Calculated properties

| formula | space group | theory | bulk modulus B [GPa] |
|---|---|---|---|
| Mn2Ga5 | P4/mbm | r2SCAN meta-GGA | 85 |